We ran LAK on r2SCAN geometries on an In atom (bonded to 4 O; to 5 O without the defect; 2.56 Å from the defect) at interstitial H (charge -1; as H on metal; nearest metals Zn at 1.6 Å, Zn at 1.8 Å, In at 2.6 Å, Ga at 3.1 Å and Ga at 3.4 Å) in In-Ga-Zn oxide (amorphous, 2:3:1 metal atomic ratio) (remark: such values missed their lab check, which had only other elements; a learned potential made the glass; usually not the lowest form at this charge; includes a lasting rearrangement of the glass) and found that its ¹¹⁵In C_Q is 355 MHz.